AlF3(ads) → AlF2(ads) + F(ads) on the Ru(0001) surface by rev-vdW-DF2 => TS Al···F distance (bond cleavage) 2.74 Å, magnitude of the imaginary frequency at the transition state in the rigid-slab approximation 118 cm^-1, Bader charge on the adsorbate in the transition state (net) -0.19 e, zero-point vibrational energy correction to the forward reaction barrier -0.04 eV
gas-phase dissociative electron attachment e⁻ + Hthd → (CH3)3CCCHC(O)C(CH3)3⁻ + OH, parent molecule: 2,2,6,6-tetramethyl-3,5-heptanedione (enol) by B2GP-PLYP-D3(BJ)//ωB97X-D3(BJ) (remark: not checked against measurements) => thermochemical threshold at 0 K 3.67 eV
H interstitial at the coincidence-site interface between Si-terminated CoSi2(111) and Ta-terminated WC-type TaN(0001), area per solute 0.86 nm², supercell with 7:12 surface cells, rotation angle 10.9°, in-plane strains in TaN of -2.2% and -2.2% by r²SCAN (remark: not checked against measurements; an idealized interface, with no sites tried inside the TaN) => interstitial segregation energy from bulk CoSi2 at the lowest-energy segregation site (negative if exothermic) -1.26 eV
gaseous Ir(iPr-amd), name: (N,N'-diisopropylacetamidinato)iridium by ωB97M-V//ωB97X-D3(BJ) (remark: not checked against measurements) => VIE 5.92 eV, adiabatic ionization energy 5.83 eV, electron affinity at the fixed neutral geometry 0.18 eV
HF-mediated Si–N bond cleavage in the Si(NHSiH3)2(NH2)-NH2 cluster model of SiN_x in water, 1 M etchant, 3 more waters treated explicitly, associative channel by ωB97M-V/SMD//B3LYP-D4 (remark: this method missed its lab check) => Gibbs free energy of the reactant complex relative to the separated reactants at 25 °C -1.0 kJ mol⁻¹, relative Gibbs energy of TS1 (Si-F formation, 25 °C, separated reactants taken as zero) 12.6 kJ mol⁻¹, free energy of intermediate 1 (adduct) at 25 °C with respect to the separated reactants -46.5 kJ mol⁻¹, relative Gibbs energy of the adduct INT2 (25 °C, separated reactants as zero) -46.1 kJ mol⁻¹, ΔG of TS2 vs. separated reactants (Si–N cleavage, 25 °C) -27.4 kJ mol⁻¹, Gibbs free energy change from the separated reactants to the product complex at 25 °C -90.9 kJ mol⁻¹
amorphous Al2O3 with 7.2 OH per nm², reaction O-H* + MoCl5 → O-MoCl4* + HCl at a full inhibitor layer of HCOOH (bound by HCOOH + OH* → CHO2* + H2O; 4.5 per nm²), 1.11 nm² cell, gas at 10 Pa by transition-state theory on HSE06-D3(BJ)//r2SCAN+rVV10 (remark: not checked against measurements; an unconfirmed saddle; one patch of a glass that a learned potential made; other bonds change too; the slab has a lower form; with estimated vibrations) => log10 of the site-normalised net rate (s⁻¹) at 250 °C, parallel reactions not considered -7.9, log10 of the site-normalised net rate (s⁻¹) at 400 °C, parallel reactions not considered -6.4, log10 of the site-normalised net rate (s⁻¹) at 550 °C, parallel reactions not considered -5.5
InGaZnO4 in a low-density amorphous state at 5.24 g/cm³, O atom (bonded to 1 In and 2 Ga; 3.58 Å from the defect) at an O vacancy (charge 0; the missing O was bonded to 2 In and 1 Zn; nearest metals In at 1.6 Å, In at 1.7 Å, Zn at 2.2 Å, Ga at 3.2 Å and Zn at 3.3 Å) by r²SCAN (remark: such values missed their lab check; a learned potential made the glass) => ¹⁷O NMR quadrupolar coupling parameter C_Q 3.83 MHz, quadrupole asymmetry parameter η 0.29
AlN (P63mc), ordered alloy with B on 1 of 2 Al sites, wurtzite structure, neutral AlBN2 cell of symmetry P3m1, B fills whole (0001) planes, in tension along [0001], other stresses relaxed by r²SCAN => true stress at 15% elongation 57.1 GPa, true stress at 16.2% elongation 56.1 GPa, true stress at 17.5% elongation 53.9 GPa
amorphous In-Zn oxide (In:Zn = 1:3), Zn atom (neighbours O at 1.91, 1.92 and 2.00 Å; nearest metal Zn at 3.00 Å; 2.01 Å from the defect) at an O vacancy (charge +1; the missing O was bonded to 1 In and 3 Zn; nearest metals Zn at 1.9 Å, Zn at 2.0 Å, Zn at 2.4 Å, In at 2.6 Å and Zn at 3.1 Å) by LAK on r2SCAN geometries (remark: a learned potential made the glass; it may ionize in a larger cell; this form is never the stable one in HSE06) => s-projected atomic spin population (PAW sphere) 0.030 electrons, p component of the local spin magnetization in the PAW sphere 0.035 electrons, d-orbital spin population in the atom's PAW sphere 0.008 electrons
HF on Si(111) whose top Si atoms each carry one F, molecularly adsorbed at 0.87 per nm² by r2SCAN+rVV10 (remark: an idealized termination) => shortest H-bond length, F-H···F, measured from the adsorbate's H to the acceptor F 1.79 Å, largest F-H bond length change upon adsorption 0.010 Å
bare (111) face of copper, HfCl4 adsorbed on a full inhibitor layer of benzotriazole (bound by benzotriazole → C6H4N3* + ½ H2; 4.7 per nm²), less one molecule per cell,, 1.48 nm² slab cell, gas phase at 10 Pa by transition-state theory on rev-vdW-DF2//r2SCAN+rVV10 (remark: not checked against measurements; the inhibitors move aside, over an unknown barrier; with estimated vibrations) => log10 of the equilibrium fractional coverage by the intact molecule at 250 °C, ignoring reactions -3.0
[Co(NH3)6]³⁺ in aqueous solution, octahedral coordination, spin singlet by B3LYP-D4/C-PCM with no outer waters => highest harmonic vibrational frequency 3546 cm^-1
amorphous In-Ga oxide (In:Ga = 3:1), Ga atom (bonded to 5 O; 3.28 Å from the defect) at interstitial H (charge -1; as a hydroxyl; nearest metals In at 2.7 Å, In at 2.7 Å, In at 2.7 Å, Ga at 2.8 Å and In at 3.2 Å) by HSE06 on r2SCAN geometries (remark: such values missed their lab check; a learned potential made the glass; metals trap two of the electrons, and in HSE06 such forms are almost never as stable as charge +1; includes a lasting rearrangement of the glass) => ⁷¹Ga C_Q -20.3 MHz
process H2O2 + Si(OH)(GeH3)(SiH3)2 → H2O + Si(OH)(GeH3)(SiH3)(OSiH3) in the aqueous phase, 1 M in pure H2O, no dissociation, no explicit solvent waters by DLPNO-CCSD(T)/CBS//B3LYP-D4 plus ωB97M-V/SMD solvation (remark: checked against only a few measurements) => Gibbs free energy of reaction at 25 °C -527.3 kJ mol⁻¹
RuF5 + AlCl3 → RuClF4 + AlCl2F (gas-phase ligand exchange) by ωB97X-D3(BJ) => entropy of reaction at 298 K and 1 bar 6.1 J/(mol K), zero-point energy correction to the reaction enthalpy 0.1 kJ mol⁻¹
CH2CHCH* → CHCHCH* + H* on the Si-terminated C54-TiSi2(111) surface by r2SCAN+rVV10//rev-vdW-DF2 (remark: the same calculation in rev-vdW-DF2 missed its lab check; the surface itself rearranges) => activation energy (E_a) relative to the adsorbed reactant state 0.82 eV